First-principles data

## Zr6PtSn [Pm-3]
HSE results
remark: doubtful: it includes the strain energy of another functional's geometry
formation energy: -0.51 eV atom⁻¹

## MgZn4Se2Te3 [R3m]
rMS-RPBEl results
remark: doubtful: it includes the strain energy of another functional's geometry
formation energy: -0.56 eV atom⁻¹

## CsCl-type yttrium antimonide
rMS-RPBEl results
formation energy: -0.87 eV atom⁻¹
experimental value: YSb (NaCl type, Fm-3m): formation enthalpy = -50 kcal/mol

## Au7Cu2 [C2/m, #12]
HSE results
formation energy: -0.04 eV atom⁻¹

## HfFe2Pd9 [P4/mmm, #123]
PET-OMat-S (machine-learned potential) results
formation energy: -0.36 eV atom⁻¹

## CoRh3Bi4S4 [R3]
PET-OMat-S (machine-learned potential) results
formation energy: -0.33 eV atom⁻¹

## La2Ag3Pd [Pmm2, #25]
vdW-DF-cx results
formation energy: -0.38 eV atom⁻¹

## Y2Pd5Si2 [P4/mmm]
vdW-DF-cx results
formation energy: -0.98 eV atom⁻¹

## Cs2CuAuCl2Br4 [I4/mmm, #139]
MACE-MPA-0 (machine-learned potential) results
formation energy: -1.14 eV atom⁻¹

## Ca3Re2O7 [I4/mmm, #139]
GGA-PBEsol results
formation energy: -2.19 eV atom⁻¹

## Sc2CoIn8 [P4/mmm, #123]
GGA-PBEsol results
formation energy: -0.29 eV atom⁻¹

## BaMgNH [P63mc, #186]
LDA results
remark: doubtful: it includes the strain energy of another functional's geometry
formation energy: -0.82 eV atom⁻¹

## Ge2SnS2Te [I4/mmm, #139]
HSE results
remark: doubtful: it includes the strain energy of another functional's geometry
formation energy: -0.02 eV atom⁻¹

## Hf3S3Se2Te [Cm, #8]
r2SCAN+D3(BJ) results
formation energy: -1.41 eV atom⁻¹

## V5Mo2 [I4/mmm, #139]
HSE results
formation energy: -0.06 eV atom⁻¹

## RaSb2O6 [P-31m]
LAK results
formation energy: -2.19 eV atom⁻¹

## Ag2PtI3Br [Amm2, #38]
GGA-PBEsol results
formation energy: -0.20 eV atom⁻¹

## Ni2AgS4 [Fd-3m, #227]
r²SCAN results
formation energy: -0.32 eV atom⁻¹

## SnGeSeTe [R3m, #160]
r2SCAN+rVV10 results
formation energy: -0.21 eV atom⁻¹

## YGeNO2 [Imma, #74]
TM results
formation energy: -1.95 eV atom⁻¹

## ReWS2Se2 [Pm, #6]
SevenNet-0 (machine-learned potential) results
remark: doubtful: it includes the strain energy of another functional's geometry
formation energy: -0.57 eV atom⁻¹

## MgAg2TeSe4 [Imma], Imma order with 62% unlike pairs
GGA-PBEsol results
formation energy: -0.32 eV atom⁻¹

## YCr2AlO6 [R3, #146]
WC results
remark: doubtful: it includes the strain energy of another functional's geometry
formation energy: -2.80 eV atom⁻¹

## Pt8Li [I4/mmm, #139]
MACE-MPA-0 (machine-learned potential) results
formation energy: -0.17 eV atom⁻¹

## Pt4Si5 [I4/mmm, #139]
r²SCAN results
remark: doubtful: it includes the strain energy of another functional's geometry
formation energy: 0.05 eV atom⁻¹

## FeNiAu2 [P4mm, #99]
optPBE-vdW results
formation energy: 0.05 eV atom⁻¹

## Mo4CrMn3 [P4/mmm, #123]
GGA-PBEsol results
formation energy: 0.11 eV atom⁻¹

## Cd2MnPN4 [Fmm2]
HSE results
formation energy: -0.08 eV atom⁻¹

## La2Cu3Al4Ge [P-4m2, #115]
LDA results
remark: doubtful: it includes the strain energy of another functional's geometry
formation energy: -0.45 eV atom⁻¹

## Ta5W4Mo [P4/mmm, #123]
r2SCAN+rVV10 results
formation energy: -0.12 eV atom⁻¹

## CoPd3Au2Sn8 [Pm, #6]
r2SCAN+rVV10 results
remark: doubtful: it includes the strain energy of another functional's geometry
formation energy: -0.28 eV atom⁻¹

## PdHgCu3 [C2/c, #15]
GGA-PBEsol results
formation energy: -0.03 eV atom⁻¹